First-principles data

[PBEsol at r²SCAN's lattice] low quartz (silica), complex of a F interstitial and an Al atom occupying a Si lattice site, charge -1, C1 symmetry: average Al–O bond length over 3 bonds to the defect Al = 1.724 angstrom, F–Si bond length at the defect = 1.788 angstrom